DFT results

At the HSE06 hybrid DFT level, an O vacancy near the interface of HfO2 on Si(001) (2.6 Å into the amorphous HfO2 from interface 2, the lower (001) face of Si against HfO2, at a site bonded to 3 Hf) (remark: one site in one model; one charge is only metastable; the glass itself may hold the carrier; a lower structure may be missing; this method missed its lab check) shows a Fermi energy relative to the Si VBM at which charge states +2 and +1 are equally stable of 1.31 eV, a thermodynamic transition level (+2/+1), energy below the conduction band minimum of Si of -0.18 eV, a Fermi level above the amorphous HfO<sub>2</sub> VBM at which charge states +2 and +1 have equal formation energy of 4.09 eV and a CTL (+2/+1) depth below the a-HfO<sub>2</sub> CBM of 1.47 eV.